r²SCAN predicts that the neutral Ta vacancy (VTa) (6-fold site) in Ta3Ge2 (space group P4/mbm) (Ge-rich limit, 30-atom supercell) has a defect formation enthalpy ΔH_f of 0.2 eV.
LDA gives the neutral N vacancy (VN) (next to 3 Nb and 3 W) in TiNbWN3 (space group P3m1) (24-atom supercell, referenced to the pure elements) (remark: doubtful: it includes the strain energy of another functional's geometry) a defect formation enthalpy ΔH_f of 4.8 eV.
PET-MAD-S 1.6 (machine-learned potential) gives the neutral Ga vacancy (VGa) (9-fold site) in YPd6Ga4 (space group P-6m2) (33-atom supercell, referenced to the pure elements) a defect formation enthalpy ΔH_f of 2.3 eV.
HSE06 gives the neutral Hf vacancy (VHf) in Hf2TaPt9 (space group P4/mmm) (24-atom supercell, referenced to the pure elements) (remark: doubtful: it includes the strain energy of another functional's geometry) a defect formation enthalpy ΔH_f of 3.5 eV.
mBEEF gives a neutral Bi-on-Ge antisite (next to 3 S) in Ge2Bi2STe4 (space group R3m) (36-atom cell, from the pure elements) (remark: doubtful: it includes the strain energy of another functional's geometry) a defect formation enthalpy ΔH_f of -0.2 eV.
r²SCAN predicts that a neutral Ge-on-Ni antisite (12-fold site) in Ni6Zn2Ge (space group P-62m) (27-atom cell, from the pure elements) has a defect formation enthalpy ΔH_f of 0.4 eV.
MACE-MPA-0 (machine-learned potential) predicts that neutral antisite S on the Se sublattice (SSe) (site 2 of 3) in Ge6SSe3Te2 (space group P3m1) (36-atom supercell, referenced to the pure elements) has a defect formation enthalpy ΔH_f of 0.1 eV.
r²SCAN gives the neutral Ni vacancy (Vac_{Ni}) (site 1 of 3) in VNi7 (space group P-6m2) (Ni-rich limit, 24-atom supercell) (remark: doubtful: the cells may be in different spin or electronic states, so their differences needn't come from the stated change) a defect formation enthalpy ΔH_f of 1.3 eV.
HSE06 gives neutral Li in an interstitial position (Li_{i}) in α-osmium tetraphosphide (P-rich limit, 30-atom supercell) (remark: doubtful: it includes the strain energy of another functional's geometry) a defect formation enthalpy ΔH_f of 1.4 eV.
optB88-vdW predicts that neutral antisite Mo on the W sublattice (MoW) (next to 4 Mo and 4 W) in W3Mo (space group P4/mmm) (W-rich limit, 32-atom supercell) has a defect formation enthalpy ΔH_f of 0.0 eV.
LDA predicts that neutral antisite Ge on the Ti sublattice (GeTi) in Ti2CGe (space group R-3m) (28-atom supercell, referenced to the pure elements) (remark: doubtful: it includes the strain energy of another functional's geometry) has a defect formation enthalpy ΔH_f of 3.7 eV.
r2SCAN+SOC predicts that a neutral In vacancy (next to 4 As) in In5GaP4As2 (space group P-4m2) (24-atom cell, from the pure elements) (remark: doubtful: it includes the strain energy of another functional's geometry) has a defect formation enthalpy ΔH_f of 3.9 eV.
PET-OMat-S (machine-learned potential) gives the neutral Cu vacancy (VCu) in CuAu2Te4 (space group C2/m) (28-atom supercell, referenced to the pure elements) a defect formation enthalpy ΔH_f of -0.2 eV.
TM predicts that neutral N in an interstitial position (N_{i}) in Nb2SSe3 (space group P-6m2) (36-atom supercell, referenced to the pure elements) (remark: doubtful: it includes the strain energy of another functional's geometry) has a defect formation enthalpy ΔH_f of 0.9 eV.
BEEF-vdW gives a neutral Mg vacancy in MgY3Ag4 (space group P4/mmm) (32-atom cell, from the pure elements) (remark: doubtful: it includes the strain energy of another functional's geometry) a defect formation enthalpy ΔH_f of 1.6 eV.
r²SCAN gives a neutral C vacancy in Ti8AlC4 (space group I4/m) (26-atom cell, from the pure elements) a defect formation enthalpy ΔH_f of 2.9 eV.
GGA-PBEsol gives neutral antisite Nb on the W sublattice (NbW) (next to 4 Nb and 4 W) in NbW3 (space group Fm-3m) (W-rich limit, 32-atom supercell) a defect formation enthalpy ΔH_f of 0.2 eV.
r2SCAN+D3(BJ)-ATM gives a neutral As vacancy (site 4 of 7) in In4GaAl2As7 (space group Cm) (42-atom cell, from the pure elements) (remark: doubtful) a defect formation enthalpy ΔH_f of 3.1 eV.
r2SCAN+D3(BJ)-ATM gives the neutral N vacancy (VN) (site 3 of 4) in YSc5N6 (space group P4/mmm) (48-atom supercell, referenced to the pure elements) (remark: doubtful) a defect formation enthalpy ΔH_f of 3.9 eV.
BLYP gives the neutral Al vacancy (VAl) in HAlSO5 (space group C2/c) (32-atom supercell, referenced to the pure elements) (remark: doubtful: it includes the strain energy of another functional's geometry) a defect formation enthalpy ΔH_f of 13.3 eV.
PET-OMat-S (machine-learned potential) gives neutral Cu in an interstitial position (Cu_{i}) in In8N5P3 (space group Pm) (32-atom supercell, referenced to the pure elements) a defect formation enthalpy ΔH_f of 0.7 eV.
r²SCAN predicts that the neutral Cs vacancy (VCs) (next to 4 Bi and 7 Cs) in Cs5KBi2 (space group P-6m2) (32-atom supercell, referenced to the pure elements) has a defect formation enthalpy ΔH_f of 0.9 eV.
HSE06 gives neutral antisite Co on the Al sublattice (CoAl) (next to 6 Al, 2 Co, 4 Ni and 2 Rh) in RhCoNi4Al6 (space group Pmm2) (24-atom supercell, referenced to the pure elements) (remark: doubtful: it includes the strain energy of another functional's geometry) a defect formation enthalpy ΔH_f of 1.2 eV.
GGA-PBEsol predicts that a neutral Pd-on-Ag antisite (site 1 of 3) in Pd2Ag5 (space group C2/m) (28-atom cell, Ag-rich) has a defect formation enthalpy ΔH_f of 0.1 eV.